Calculated properties

## ScInSb2S6 (space group R3m), +3% equibiaxial strain in (0001)
r2SCAN+rVV10 results
strain along the (0001) plane normal: -2.517 %

## PdSe5 (space group P2/m)
r²SCAN results
formation energy per atom: -0.1 eV per atom

## Zn2CdHgS3Se (space group Pm), -2.4% equibiaxial strain in (001)
PET-OMAD-S (machine-learned potential) results
remark: without LO-TO splitting
maximum zone-center phonon frequency (no LO-TO splitting): 326 cm⁻¹

## CoAsO4 (space group C2/m), +1.2% biaxial strain in the (100) plane
r2SCAN+D3(BJ) results
cell volume per atom: 10 A^3/atom